Ca-doped, O-deficient tetragonal ZrO2 (P42/nmc) with Ca on 6.25% of cation sites and compensating vacancies on 3.12% of O sites, clamped to the polar phase's (001) plane at +2% biaxial strain, in its own lowest orientation, one quasi-random Zr30Ca2O62 cell
functional: HSE06 on r²SCAN+rVV10 geometries
remark: the same calculation in r2SCAN+rVV10 missed its lab check; the polar phase is strongly distorted; the tetragonal cell is distorted, and is tetragonal only on average
film energy relative to the polar orthorhombic phase (Pca2_1) film: 13.1 meV per formula unit

CH3CH2I* → CH2CH2I* + H* on Mo(110) precovered with 10.7 O/nm², 1.12 nm² cell
functional: RPBE//rev-vdW-DF2
remark: not checked against measurements; the layer rearranges into a higher form than its reference, and a lower one may exist; the layer rearranges into a lower form than its reference; the layer has a lower arrangement that the search missed
ΔE_rxn (species adsorbed separately): 0.83 eV

isolated Ni atom adsorbed on the bare (10-10) facet of wurtzite ZnO, unreacted with the surface
functional: rev-vdW-DF2
remark: the same calculation in r2SCAN+rVV10 missed its lab check; the intact adatom is only metastable; the program warned about an electronic state
energy required to remove the adatom from the surface to vacuum as a free atom: 2.53 eV

β-Si3N4(10-10) bearing 4.5 NH2 and 4.5 NH per nm², following the adsorption of 1.5 HF per nm², 1.32 nm² cell
functional: r²SCAN+rVV10
Q_Bader (mean) of added H bound to 1 N: 0.39 e
mean length of the H-N bonds formed by added H with N coordination number 1: 1.019 Å

one adsorbed Cl atom on an Rh(110) substrate
functional: GGA-PBEsol
d_min(adatom–Rh) at the lowest-energy adsorption site: 2.32 Å
adsorption height at the most stable site, measured from the clean surface's topmost atom: 1.94 Å
q_Bader at the most stable adsorption site: -0.38 e
adatom local spin magnetic moment, magnitude, by Hirshfeld analysis at the energetically most favorable site: 0.00 μ_B

Ga-site Cu near the a-Al2O3/a-InGaZnO4 interface, 1.9 Å into the amorphous InGaZnO4 from interface 1
functional: HISS
remark: one site in one model; a metastable level in HSE06; includes a wider rearrangement of the stack; its depth differs with its charge
ε(+1/0) − E_VBM, a-InGaZnO4: 2.01 eV

Ti(N(CH3)2)4 adsorbed on Si-terminated C54-TiSi2(111) precovered with 3.9 N(CH3)2 per nm², 1.82 nm² cell
functional: rev-vdW-DF2
remark: the search may have missed a lower arrangement of the layer
net QTAIM charge on the adsorbate: 0.00 e
adsorption-induced work function change: -0.01 eV
maximum harmonic vibrational wavenumber of the adsorbate: 3013 cm⁻¹

zirconium interstitial in amorphous ZrB2, relaxed from the largest voids, mean over sites
functional: r²SCAN
remark: a learned potential made the glass
Q_B(Zr) at the TS of the lowest-E_a hop: 1.11 e
Zr Bader volume in the transition state for the lowest-barrier migration hop: 14.8 Å³
magnetic moment of Zr at the saddle point of the lowest-barrier hop: 0 μ_B
nearest-neighbor distance of Zr at the saddle point of the lowest-barrier hop: 2.23 Å

ordinary Si–N bond near the interface between the Si3N4 film and the polar surfaces of Al0.25Ga0.75N, 1.1 Å into the amorphous Si3N4 from interface 2, the N face, (000-1), of Al0.25Ga0.75N against Si3N4, total charge 0, reaction: Si-N + H2O → Si-OH + H-N
functional: r²SCAN + transition-state theory with a kT/h prefactor
remark: one path at one site in one model; the bonds that change differ from those named; an end point may not be fully relaxed; may include a change elsewhere in the stack; more than one step, with one saddle converged; not checked against measurements
log₁₀ of the forward reaction rate (s⁻¹) including zero-point energy at 125 °C: -11.3
log₁₀ of the forward reaction rate (s⁻¹) including zero-point energy at 400 °C: -1.2

B4C [Cm], Bi on C's site, on the 2a site with 6 B neighbours at a mean 1.74 Å
functional: r²SCAN with HSE06 band edges
remark: spin-orbit coupling matters here, and is left out; the host's gap may be too narrow; this method missed its lab check
(+/-) transition level above the valence band: 2.89 eV
(+/-) transition level below the conduction band: 0.91 eV

α-cristobalite SiO2(101) at a hydroxyl coverage of 4.9 nm⁻² (one OH per silanol Si), reaction O-Zr(NEtMe)2(OH)* + H2O → O-Zr(NEtMe)(OH)2* + HNEtMe (co-reactant's ligand exchange; following O-H* + Zr(NEtMe)4 → O-Zr(NEtMe)3* + HNEtMe and then O-Zr(NEtMe)3* + H2O → O-Zr(NEtMe)2(OH)* + HNEtMe; the grafted Zr is bonded to one O and one OH of the surface), 1.63 nm² cell
functional: r²SCAN+rVV10
equilibrium length of the product's newly created Zr-O bond: 1.99 Å
equilibrium length of the product's newly created H-O bond: 0.98 Å

rock-salt PbSe [Fm-3m], N on Se's site
functional: r²SCAN+rVV10 with HSE06 band edges + a hydrogenic model with r²SCAN's band mass
remark: spin-orbit coupling matters here, and is left out; this method missed its lab check
(0/-) acceptor level above the valence band: 0.00 eV
(0/-) acceptor level below the conduction band: 0.72 eV